DFT results

zinc-blende indium arsenide (F-43m, no. 216), Al_i defect, defect charge of +3 | r2SCAN | distance from Al to As (the 4 nearest As) 2.54 Å | distance from Al to In (the 6 nearest In) 3.26 Å